At the MACE-MPA-0 (machine-learned potential) level, Ta(Nb) (site 2 of 2) in Nb3SnS6 (P6_322) (1 in every 12 substituted) shows an energy of substitution of -0.01 eV. At the hybrid DFT (HSE06) level, Os(Ru) in RuSn2 (I4/mcm) (1 in every 8 substituted) (remark: doubtful: it includes the strain energy of another functional's geometry) shows an energy of substitution of 0.98 eV.